formula  symmetry  functional  result  lab value
S₂Ti  No. 194  rev-vdW-DF2  lattice constant a 3.331 Å; lattice constant c 11.88 Å; density 3.259 g/cm³; mean distance to the nearest neighbour 2.440 Å; mean spacing of the layers 5.938 Å  S2Ti (P-3m1): density = 3.21 g/cm³ (polycrystal)
PdPtGeSi  Pmn21  PBEsol  lattice constant a 3.563 Å; lattice constant b 5.700 Å; lattice constant c 6.047 Å; density 10.88 g/cm³; mean distance to the nearest neighbour 2.448 Å; shortest distance between two atoms 2.417 Å  -